Computed values

compound  symmetry  case  method  remark  result
monoclinic yttrium(III) telluride  C2/m  -  HSE  -  high-frequency dielectric constant 7.79; RI 2.79; linear birefringence 0.097; sub-bandgap reflectance 0.223; electronic polarisability 28.6 Å³ per formula unit
orthorhombic SrMn6O11  Cmc21  evaluated at temperature T = 600 K  r2SCAN+U  -  phonon frequency at which cumulative κ_lat reaches 50% of the total 72 cm⁻¹; phonon frequency at which cumulative κ_lat reaches 90% of the total 285 cm⁻¹
tetragonal HoIrSi3  I4mm  -  r2SCAN + spin-orbit coupling  The undoped crystal's own electrons and holes change the coefficient by 10 μV/K or more up to 10²¹ per cm³ at 300 K, up to 10²¹ at 600 K and up to 10²¹ at 900 K, and the second set's often at heavier doping and lower temperature too. Those values hang on the overlap, and on giving electrons and holes the same relaxation time. In the DFT code and without spin-orbit coupling, HSE06 gives these bands no gap  n_i(300 K) 3.4e+21 cm^-3; n_i(600 K) 3.5e+21 cm^-3; n_i(900 K) 3.5e+21 cm^-3
LiBaB3S6  Cc  -  r²SCAN  signs depend on the cell's orientation  r62 (ionic) -0.62 pm/V; r21 (ionic) -0.50 pm/V; r11 (ionic) 0.15 pm/V; r42 (ionic) 0.10 pm/V; r33 (ionic) -0.17 pm/V; r23 (ionic) 0.29 pm/V